## Mg2V2O7 in P-1, triclinic, +3% biaxial strain in the (001) plane, other dimensions held
PBEsol results
E_strain: 13.44 meV/atom
average in-plane stress (σxx + σyy)/2 (tensile > 0): 5.401 GPa

## vacancy-ordered double perovskite Cs2TeBr6 in Fm-3m, +0.75% uniaxial strain along [001]
r2SCAN results
E_strain: 0.069 meV/atom
uniaxial stress (tension positive): 0.092 GPa